[TASK] V_O–2H complex near the interface of m-HfO2(001) on a-SiO2, 0.2 Å from interface 1 in m-HfO2 (remark: one site in one model; a metastable level in HSE06; the same calculation in HSE06 missed its lab check): (0/-1) charge transition level above the VBM of monoclinic HfO2 = 4.65 eV, (-1/-2) charge transition level above the VBM of monoclinic HfO2 = 4.77 eV